Calculated properties

| formula | symmetry | case | method | remark | result |
|---|---|---|---|---|---|
| rhombohedral Ta₃Mo₂ | R3̄m, rhombohedral | - | GGA-PBEsol | - | elastic constant C33 319.5 GPa; elastic constant C44 115.1 GPa; Poisson's ratio (Hill average) 0.334; longitudinal speed of sound in a polycrystal 4.922 km/s; transverse speed of sound in a polycrystal 2.459 km/s; elastic Debye temperature 322.1 K |
| tetragonal CaRu₂GeAs | I4mm, tetragonal | fixed SrRu₂GeAs cell | r²SCAN | - | density of states within about 0.2 eV of the Fermi level 0.526 states/eV per atom; Drude plasma energy (mean over directions) 3.746 eV; Drude plasma energy (in the basal plane) 3.512 eV; Drude plasma energy (along c) 4.175 eV; resistivity times mean free path, ρλ (mean over directions) 16.35 10⁻¹⁶ Ω m²; resistivity times mean free path, ρλ (in the basal plane) 18.26 10⁻¹⁶ Ω m² |
| trigonal Al₃As₂Sb | P3m1, trigonal | - | r²SCAN | - | formation energy -0.47 eV per atom |
| monoclinic MgCdTeS | Pm, monoclinic | +5.4% [001]/[010] shear strain | B1WC | - | computed band gap 1.97 eV |
| SiBiS3 | P-31m | - | rVV10 | - | lowest optical phonon at the zone centre (negative if imaginary) 23.79 cm⁻¹ |
| orthorhombic Al₄N₃Sb | Pmm2, orthorhombic | - | PBEsol+D3(BJ) | - | formation energy -0.89 eV per atom |
| tetragonal Ti₂TaIr | P4₂/mmc, tetragonal | - | HSE | - | formation energy -0.62 eV per atom |
| orthorhombic CsK₂LiCl₄ | Cmmm, orthorhombic | - | r²SCAN | - | formation energy -2.13 eV per atom |
| monoclinic Al₂Ga₂TeSSe₄ | Pm, monoclinic | - | HSE06+D3(BJ) | - | computed band gap 1.46 eV |
| trigonal Mo₄W₅ | P3̄m1, trigonal | fixed Ta₄W₅ cell | PET-OMat-S (machine-learned potential) | without LO-TO splitting | highest zone-center phonon frequency 216 cm⁻¹ |
| trigonal Pb₂SnSe₂Te | P3̄m1, trigonal | - | SevenNet-0 (machine-learned potential) | - | volume 31.0 Å³ per atom |
| orthorhombic Mg₄MnSe₂Te₃ | Imm2, orthorhombic | fixed Cd₄MnSe₂Te₃ cell | HSE | - | computed band gap 2.28 eV |
| rhombohedral In₃Al₂As₄Sb | R3m, rhombohedral | - | HSE03 | - | volume 27.5 Å³ per atom |
| trigonal GaBP₂ | P3m1, trigonal | (0001)-plane biaxial strain: -3% | r²SCAN | - | lowest optical phonon at the zone centre (negative if imaginary) 72.65 cm⁻¹ |
| trigonal Sn₃S₅Se | P31m, trigonal | (0001)-plane biaxial strain: -0.75% | HSEsol | - | computed smallest direct gap 2.283 eV |
| rhombohedral Li₂MgZnN₂ | R3m, rhombohedral | - | r²SCAN | - | volume 9.9 Å³ per atom |